| Formula | Space group | Case | Functional | Result |
|---|---|---|---|---|
| Ti2NbB4 | Immm | - | r2SCAN | density of states within about 0.2 eV of the Fermi level 0.283 states/eV per atom |
| Ca2Pd2Ag | C2/c | - | HSE06 | density of states within about 0.2 eV of the Fermi level 0.277 states/eV per atom |
| CdAsI | P2$_1$/m, #11 | - | HSE06+D3(BJ) | density of states within about 0.2 eV of the Fermi level 0.126 states/eV per atom |
| MnRhNiIn | Pmmm, #47 | - | AM05 | density of states within about 0.2 eV of the Fermi level 0.408 states/eV per atom; mean Fermi velocity 4.360 10⁵ m/s; spin polarisation near the Fermi level -5.59 %; largest spin moment on one atom 3.785 μB |
| B1 indium(II) selenide | - | - | SCAN+rVV10 | density of states within about 0.2 eV of the Fermi level 0.484 states/eV per atom; mean Fermi velocity 8.509 10⁵ m/s |
| L12 AuCu$_3$ | - | +2.4% shear, axes [001] and [110] | optB86b-vdW | density of states within about 0.2 eV of the Fermi level 0.293 states/eV per atom; mean Fermi velocity 8.657 10⁵ m/s |
| MnFe$_3$PtNi$_3$ | Imm2, #44 | (001)-plane biaxial strain: +1% | PBEsol | density of states within about 0.2 eV of the Fermi level 1.008 states/eV per atom; spin polarisation near the Fermi level -2.52 %; largest spin moment on one atom 2.752 μB; energy relative to the unstrained cell 1.780 meV/atom; mean in-plane stress, positive in tension 2.245 GPa |
| Zr$_6$PdSe$_2$ | P$\bar{6}$2m, #189 | at 10 GPa | r2SCAN+SOC | density of states within about 0.2 eV of the Fermi level 0.485 states/eV per atom |
| CaPdCuGa$_2$ | I$\bar{4}$m2, #119 | at 2.5 GPa | r2SCAN | density of states within about 0.2 eV of the Fermi level 0.449 states/eV per atom |
| ordered Ta$_{1.5}$Nb$_{0.5}$WCo | Pmm2, #25 | in the Ta$_3$NbW$_2$Ru$_2$ lattice | r2SCAN+rVV10 | density of states within about 0.2 eV of the Fermi level 0.711 states/eV per atom; spin polarisation near the Fermi level 45.08 %; largest spin moment on one atom 1.616 μB |
| HfCoGa$_2$ | Cmcm, #63 | (100)-plane biaxial strain: -1% | HSE06 | density of states within about 0.2 eV of the Fermi level 0.342 states/eV per atom |
| ScFeBC | P4/nmm | - | LDA+SOC | density of states within about 0.2 eV of the Fermi level 0.447 states/eV per atom; largest spin moment on one atom 1.602 μB; largest orbital moment on one atom, in size 0.046 μB |